Calculated properties

DFT-PBEsol gives CuAl<sub>4</sub> in R-3m a mean density of states in a window of roughly ±0.2 eV centred on E<sub>F</sub> of 0.383 states/eV per atom, an unscreened plasma energy averaged over polarisation directions of 8.746 eV, an ω<sub>p</sub> (basal plane) of 8.951 eV, a ħω_p,c of 8.323 eV, a ⟨ρλ⟩ (orientational average) of 7.486 10⁻¹⁶ Ω m² and an ab-plane ρ × λ of 7.192 10⁻¹⁶ Ω m².